r²SCAN+D3(BJ) gives a sheet of GeSSe (space group P3m1) (2 layers) (remark: doubtful) an electron affinity χ of 6.14 eV.

rev-vdW-DF2 gives a nanosheet of monoclinic PtSnSSe3 (space group C2/m) (1L) an average nearest-neighbour interatomic distance of 2.509 Å, a vertical height h between the lowest and highest atoms of 3.094 Å, an a of 3.736 Å and a unit-cell edge length b of 6.454 Å.

r2SCAN meta-GGA predicts that a (10-10) film of Ag3In (about 8 Å thick) has a work function φ of 4.22 eV.

r2SCAN meta-GGA gives the (001) face of orthorhombic iron monoboride (FeB) (space group Cmcm) (7.4-Å-thick slab) a D(E) averaged from about 0.2 eV below to about 0.2 eV above E_F of 0.513 states/eV per atom, a spin polarisation near the Fermi level of -49.83 % and a maximum spin magnetic moment on a single atom of 2.101 μB.

r2SCAN meta-GGA predicts that trigonal InCu2AlO4 (space group P-3m1) has a ΔE_f of -1.70 eV atom⁻¹.

r2SCAN meta-GGA predicts that the (11-20) surface of SbAs (space group R3m) (18.3 Å film) has a D(E) averaged from about 0.2 eV below to about 0.2 eV above E_F of 0.171 states/eV per atom.

r²SCAN+SOC predicts that the (010) surface of PtNiSi2 (space group Pmc21) (5.9 Å film) (remark: doubtful: it includes the strain energy of another functional's geometry) has a surface energy per unit area of 2.17 J m-2.

DFT (PBE) predicts that monoclinic LiNCO (space group Cm) has a maximum zone-centre vibrational frequency of the computational cell of 2260 cm⁻¹.

DFT (PBEsol) predicts that trigonal Al2NP (space group P3m1) has a V/N of 14.9 A^3/atom.

DFT (PBEsol) predicts that C54 titanium disilicide has a D(E) averaged from about 0.2 eV below to about 0.2 eV above E_F of 0.376 states/eV per atom.

HSE06 hybrid DFT predicts that the Te_Se⁰ defect in a sheet of HfSeTe (48-atom host supercell) has a computed gap between the highest occupied and lowest unoccupied levels of 0.100 eV.

DFT-LDA predicts that rhombohedral In2Y3N5 (space group R-3m) has a computed electronic band gap of 1.37 eV.

DFT-LDA gives tetragonal protactinium dicarbide (PaC2) (space group I4/mmm) (remark: doubtful: it includes the strain energy of another functional's geometry) a ΔE_f of -0.26 eV atom⁻¹.

rSCAN gives the N_O defect (next to 1 W) in tetragonal ordered W0.5Mo0.5O3 (space group P4cc) (sublattice concentration 1/24) (remark: doubtful) a net spin magnetization integrated over the cell of 1 μB.

HSE06 hybrid DFT gives the (010) face of orthorhombic GaIn2As2Sb (space group Imm2) (13.1-Å-thick slab) a computed direct band gap of 1.069 eV.

DFT (PBEsol) gives the (10-10) face of rhombohedral ZnCu (space group R-3m) (3.8-Å-thick slab) an average nearest-neighbour interatomic distance of 2.482 Å, a film thickness (nucleus to nucleus) of 2.394 Å and a shortest interatomic distance of 2.462 Å.

DFT (PBE) predicts that the V_Si⁰ defect (next to 1 Si and 3 Sn) in trigonal SnSi2 (space group P3m1) (Si-rich limit, 24-atom supercell) (remark: doubtful) has a defect formation enthalpy ΔH_f of 1.48 eV.

r2SCAN meta-GGA gives triclinic B3C6PN2 (space group P1) a ΔE_f of 0.04 eV atom⁻¹.

As measured, bulk ZnS0.5Te0.5 (alloy) has a band gap of 2.36 eV. PBE+D3 predicts that the (11-20) face of rhombohedral ordered ZnS0.5Te0.5 (space group R3m) (6.2-Å-thick slab) has a computed electronic band gap of 2.20 eV.

DFT (PBEsol) gives monoclinic Al2Ga2InScN6 (space group Cm) a V/N of 12.2 A^3/atom.

r2SCAN meta-GGA gives a nanosheet of GeCrTe3 a valence band maximum below the vacuum level of 5.22 eV.

PET-OMat-S (machine-learned potential) predicts that Al4P3As (space group Amm2) has a V/N of 21.5 A^3/atom.

r2SCAN meta-GGA predicts that the Mn_Mg defect in cubic GaNi2Mg (space group Fm-3m) (sublattice concentration 1/8) has a substitution energy of -0.31 eV.

DFT (PBEsol) gives the (110) face of cubic Mn2VSi (space group Fm-3m) (5.9-Å-thick slab) (remark: doubtful) a work function φ of 4.87 eV.